Calculated properties

DFT (r2SCAN) run on CdPSe2S, Sb(Se) defect in a sheet, 1 in every 12 substituted (remark: doubtful) finished: substitution energy = 1.8 eV
hybrid DFT (HSE06) run on Ba5Ge2Bi (space group #69), Si(Ge) defect, 1 in every 8 substituted finished: substitution energy = 0.5 eV
DFT (r2SCAN) run on Mg2Mo3O8 (space group #186), Bi(Mg) defect (6-fold site), 1 in every 4 substituted (remark: doubtful: this method may have relaxed the cell to another structure than the given one) finished: substitution energy = 4.5 eV
hybrid DFT (HSE06) run on SrSc2TiO6 (space group #31), K(Sr) defect, 1 in every 4 substituted finished: substitution energy = 4.6 eV
DFT (r2SCAN) run on W2TiMoS8 (space group #25), As(S) defect (next to 2 Mo and 1 W), 1 in every 32 substituted (remark: doubtful: it includes the strain energy of another functional's geometry) finished: substitution energy = 2.0 eV
r2SCAN+rVV10 run on LaY4Ag (space group #123), Cd(Ag) defect, 1 in every 4 substituted finished: substitution energy = -0.2 eV
DFT (LDA) run on Sc3InAl2N6 (space group #6), Zr(Sc) defect (site 2 of 3), 1 in every 6 substituted (remark: doubtful: it includes the strain energy of another functional's geometry) finished: substitution energy = 0.8 eV
r2SCAN-L run on MgIrCuAl (space group #216), Ru(Ir) defect, 1 in every 8 substituted (remark: doubtful: it includes the strain energy of another functional's geometry) finished: substitution energy = 0.7 eV
r2SCAN+rVV10 run on stannite Cu2HgGeS4 (space group #121), Se(Ge) defect, 1 in every 5 substituted (remark: doubtful: it includes the strain energy of another functional's geometry) finished: substitution energy = 2.8 eV
DFT (r2SCAN) run on Cd7S6Se (space group #1), In(Cd) defect (site 4 of 7), 1 in every 14 substituted finished: substitution energy = 1.0 eV
DFT (r2SCAN) run on Ba5Cr5O14 (space group #164), F(O) defect (2-fold site), 1 in every 14 substituted (remark: not the ground state) finished: substitution energy = -0.9 eV
PET-MAD-S 1.6 (machine-learned potential) run on W3ReS7Se (space group #156), F(S) defect (site 7 of 7), 1 in every 21 substituted (remark: doubtful: it includes the strain energy of another functional's geometry) finished: substitution energy = -0.6 eV
DFT (r2SCAN) run on ordered In0.25Al0.75P0.25As0.75 (space group #25), Mg(In) defect, 1 in every 4 substituted finished: substitution energy = 0.2 eV
MACE-MPA-0 (machine-learned potential) run on Cu2InAlTe4 (space group I-4), Hg substituting for In, 1 in 5 finished: substitution energy = 0.5 eV
SOGGA run on CrAl5 (space group #15), Pb(Al) defect (next to 9 Al and 3 Cr), 1 in every 30 substituted (remark: doubtful: it includes the strain energy of another functional's geometry) finished: substitution energy = 2.3 eV
DFT-PBEsol run on Bi12SnO20 (space group I23), Se substituting for O (3-fold site), 1 in 20 finished: substitution energy = 2.1 eV